Calculated properties

[r2SCAN] cubic Laves phase LuIr2: electron-phonon interaction constant lambda = 0.424, electronic mean free path at T = 300 K = 3.293 nm
[PBEsol] TiRhNi2 [I4/mmm], at 4.5 GPa: net magnetization = 0.16 μB/atom
[PET-MAD-S 1.6 (machine-learned potential)] Nb2WMo [P4mm]: VRH shear modulus G = 59.31 GPa, Young's modulus E in the Hill approximation = 157.7 GPa, elastic tensor component C11 = 258.8 GPa, elastic tensor component C12 = 105.6 GPa, elastic tensor component C13 = 108.3 GPa, elastic tensor component C33 = 229.3 GPa
[HSE06+D3(BJ)] Sc2SiGeS6 [R3], on the lattice of Sc2SiGeSe6 (remark: without LO-TO splitting): ω_max(Γ) = 509 1/cm
[r2SCAN] Cs3K2AgSb2 [R-3m], (0001) in-plane biaxial strain of -4.5%, no out-of-plane cell relaxation (remark: without LO-TO splitting): ω_max(Γ) = 181 1/cm
[r2SCAN] Na2Ga2OSe3 [C2]: minimum first-shell distance around Se = 2.394 angstrom, longest Se–neighbour distance in the first coordination sphere = 2.427 angstrom
[PBEsol] Mg2RuH6 [Fm-3m]: incompressibility = 82 GPa
[HSE06] Cd2Mg2S3Se [Pmm2], at 1 GPa: calculated smallest valence-to-conduction band gap at the same k-point = 2.875 eV
[PBEsol+DMFT] NbPtAl2 [P4/mmm], uniaxial strain ε = -1.5% along [001]: calculated band gap = 0.00 eV
[PBEsol] Cs2POF5 [I4mm]: cell volume per atom = 19.3 A^3/atom
[HSE06] Ir5Cu [P4/mmm] (remark: doubtful: it includes the strain energy of another functional's geometry): ΔE_f = 0.08 eV per atom
[r2SCAN] TiIn4N5 [I-4m2]: cell volume per atom = 14.9 A^3/atom
[LDA] V3Mo5 [Im-3m]: cell volume per atom = 14.0 A^3/atom
[MS-PBEl] Sr2Au2NiO2Se2 [I4/mmm]: net magnetization = 0.15 μB/atom
[PBEsol] Hg4STeSe2 [Cm]: cell volume per atom = 29.3 A^3/atom
[PET-OMat-S (machine-learned potential)] Zn5S3Te2 [C2], uniaxial strain ε = -3% along [010] (remark: without LO-TO splitting): ω_max(Γ) = 293 1/cm
[PBEsol] BaMgIn2 [Fm-3m]: min. optical phonon freq. at Γ (imag. as negative) = 71.01 1/cm
[SevenNet-l3i5 (machine-learned potential)] Sc3S4 [C2/m]: cell volume per atom = 20.5 A^3/atom
[r2SCAN] VMoSi3Ge [Cm], (100) in-plane biaxial strain of +4.5%, no out-of-plane cell relaxation: min. optical phonon freq. at Γ (imag. as negative) = 146.4 1/cm
[LDA] Ta4Al2CN [P-3m1]: cell volume per atom = 13.7 A^3/atom
[HSE06] IrAgCuGa [F-43m]: cell volume per atom = 14.2 A^3/atom
[HSE06] SrMgCu2Cd2 [P-3m1]: incompressibility = 44 GPa
[PBEsol+D3(BJ)] RbHI2 [I4/mcm]: ΔE_f = -1.24 eV per atom
[LDA] SrCaCl4 [Cmmm]: electron band mass = 0.52 m_e